Computed values

r²SCAN gives orthorhombic Ga3PtNi2 [P212121] a magnetization M of 0.00 Bohr magnetons per atom.
r²SCAN predicts that hexagonal Sn19Mn18Sc3 [P6/mmm] (remark: the magnetic order is undecided) has a magnetization M of 0.00 Bohr magnetons per atom.
r2SCANh predicts that trigonal Mn13Ge2I24 [P-3] (remark: the magnetic order is undecided) has a magnetization M of 1.26 Bohr magnetons per atom.
r2SCAN+rVV10 predicts that orthorhombic IrSbS [Pca21] has a magnetization M of 0.00 Bohr magnetons per atom.
r2SCANh predicts that cubic Sn5Ag3P6 [I-43m] has a magnetization M of 0.00 Bohr magnetons per atom.
r²SCAN gives monoclinic Co21La5B3 [Cm] a magnetization M of 0.89 Bohr magnetons per atom.
HSE gives tetragonal CuAgBaSiS4 [I-4] a magnetization M of 0.00 Bohr magnetons per atom.
r2SCAN+rVV10 gives tetragonal In2Mg [I4/mmm] a magnetization M of 0.00 Bohr magnetons per atom.